First-principles data

MnF5 [Pnma] was studied in r²SCAN+rVV10, where its minimum manganese–fluorine bond distance d_min equals 1.69 angstrom.
Within r2SCAN, BaRu2O6 [P-31m] is found to have a minimum ruthenium–oxygen bond distance d_min of 1.94 angstrom and a minimum barium–oxygen bond distance d_min of 2.68 angstrom.
SrMg2As2 [P-3m1] was studied in r²SCAN+rVV10, where its minimum magnesium–arsenic bond distance d_min equals 2.67 angstrom and its minimum strontium–arsenic bond distance d_min equals 3.19 angstrom.
K4GeSe4 [P-43n] was studied in r²SCAN+rVV10, where its minimum germanium–selenium bond distance d_min equals 2.36 angstrom and its minimum potassium–selenium bond distance d_min equals 3.27 angstrom.